[transition-state theory on optB88-vdW//r2SCAN+rVV10] amorphous SiO2 with 4.1 OH per nm², reaction O-H* + Ru(chd)(CO)3 → O-Ru(CO)3(chd·H)* (Ru(chd)(CO)3 = tricarbonyl(1,3-cyclohexadiene)ruthenium), 1.45 nm² cell, gas at 10 Pa (remark: r2SCAN+rVV10 missed its lab check on sticking probabilities; an approximate top, which may be no true saddle; one patch of a glass that a learned potential made; the product can fall back, so it assumes a further step that takes 1 s; the slab has a lower form): log10 of the net turnover frequency in s⁻¹ at 150 °C, neglecting competing reactions = -5.8, log10 of the net turnover frequency in s⁻¹ at 250 °C, neglecting competing reactions = -7.6, log10 of the net turnover frequency in s⁻¹ at 350 °C, neglecting competing reactions = -8.9, log10 of the net turnover frequency in s⁻¹ at 450 °C, neglecting competing reactions = -9.7